First-principles data

| Compound | Symmetry | Case | Theory | Remark | Result |
|---|---|---|---|---|---|
| hafnium tantalum zirconium silicide (HfTa2ZrSi4) | No. 25 | +1% biaxial strain parallel to (001) | rev-vdW-DF2 | - | density of states within about 0.2 eV of the Fermi level 0.474 states/eV per atom |
| titanium niobium carbide (Ti3NbC4) | No. 215 | - | GGA-PBE | - | density of states within about 0.2 eV of the Fermi level 0.401 states/eV per atom |
| In2PSb | No. 160 | P = 8 GPa | r2SCAN+D3(BJ) | - | density of states within about 0.2 eV of the Fermi level 0.016 states/eV per atom |
| intermetallic LaNi2 | No. 191 | - | GGA-PBEsol | - | density of states within about 0.2 eV of the Fermi level 1.108 states/eV per atom; mean Fermi velocity 2.178 10⁵ m/s |
| intermetallic ZrMnNi2 | No. 38 | - | AM05 | - | density of states within about 0.2 eV of the Fermi level 0.785 states/eV per atom; mean Fermi velocity 2.540 10⁵ m/s; spin polarisation near the Fermi level -8.25 %; largest spin moment on one atom 3.478 μB |
| In3N2As | No. 44 | -2% biaxial strain parallel to (001) | GGA-PBEsol | - | density of states within about 0.2 eV of the Fermi level 0.120 states/eV per atom; energy relative to the unstrained cell 5.237 meV/atom; mean in-plane stress, positive in tension -2.196 GPa |
| intermetallic NiAg2Al5 | No. 25 | +1.2% biaxial strain parallel to (001) | GGA-PBEsol | - | density of states within about 0.2 eV of the Fermi level 0.338 states/eV per atom; energy relative to the unstrained cell 1.635 meV/atom; mean in-plane stress, positive in tension 1.595 GPa |
| intermetallic Al3Ni2 | No. 166 | +2% [0001] uniaxial strain, lateral dimensions fixed | r²SCAN | - | density of states within about 0.2 eV of the Fermi level 0.625 states/eV per atom |
| InAs | P4/mmm | - | GGA-PBEsol | doubtful | density of states within about 0.2 eV of the Fermi level 0.439 states/eV per atom; mean Fermi velocity 12.12 10⁵ m/s |
| VGeSi | F222 | - | r²SCAN | - | density of states within about 0.2 eV of the Fermi level 0.516 states/eV per atom |
| strontium titanium ruthenium oxide (Sr2TiRuO6) | No. 123 | in the Sr2HfRuO6 lattice | LDA | - | density of states within about 0.2 eV of the Fermi level 0.410 states/eV per atom; largest spin moment on one atom 0.000 μB |
| intermetallic Ru7Pt3 | No. 38 | uniaxially strained by +2.4% along [001] | GGA-PBEsol | - | density of states within about 0.2 eV of the Fermi level 1.037 states/eV per atom; energy relative to the unstrained cell 9.975 meV/atom; uniaxial stress, positive in tension 9.450 GPa |